Calculated properties

LiCoO2 in P4/mmm
functional: GGA-PBE
net magnetic moment: 0.6 μB/atom

CrPS4 in C2/m, alternating spin-up and spin-down (110) planes
functional: r²SCAN
net magnetic moment: 0.0 μB/atom

Gd2EuO3 in Imm2, ε_[100] = +3%, uniaxial
functional: GGA-PBE
net magnetic moment: 0.0 μB/atom

MgCu2CoO4 in Pm
functional: optB88-vdW
net magnetic moment: 0.0 μB/atom

Fe2Ni3 in I4/mmm
functional: GGA-PBEsol
net magnetic moment: 1.5 μB/atom
expt.: Fe0.4Ni0.6 (alloy, Fm-3m): saturation moment per atom = 1.45 μB

ABW-type CsFeSiO4
functional: r²SCAN
net magnetic moment: 0.0 μB/atom

VSeTe, 2D form, in-plane uniaxial ε = +3%, ⊥ shortest lattice translation, other dimensions kept constant
functional: GGA-PBEsol
net magnetic moment: 0.3 μB/atom

TiMoCo4 in R-3m
functional: GGA-PBEsol
net magnetic moment: 0.2 μB/atom

TiFePtNi in Pmmm
functional: LDA
net magnetic moment: 0.4 μB/atom

CoAgAl2 in P4/mmm, under 6 GPa pressure
functional: GGA-PBE
net magnetic moment: 0.1 μB/atom

Sr2Co2O5 in P4/mmm
functional: GGA-PBE
net magnetic moment: 0.6 μB/atom

Fe6PtNi in P4/mmm, +1.5% uniaxial strain along [110], other dimensions held
functional: GGA-PBEsol
net magnetic moment: 2.1 μB/atom

CoZnTe2 in R3m, ε_[1-100] = +1.5%, uniaxial
functional: GGA-PBEsol
net magnetic moment: 0.4 μB/atom

Sr3CoIrO6 in R-3c, +4.5% biaxial strain parallel to (0001), zero out-of-plane strain
functional: GGA-PBEsol
net magnetic moment: 0.4 μB/atom

Fe9Pt2Pd in P4/mmm, +4.5% biaxial strain in the (100) plane
functional: GGA-PBE
net magnetic moment: 2.2 μB/atom

TiCuSb in P63/mmc, on the lattice of TiCuBi
functional: vdW-DF
net magnetic moment: 0.3 μB/atom